Calculated properties

formula & space group & case & method & calculated E$_{gap}$ [eV] \\
\hline
monoclinic strontium metavanadate & C2/m, no. 12 & +2.4% biaxial strain in the (010) plane, other dimensions held & PBEsol & 2.6 \\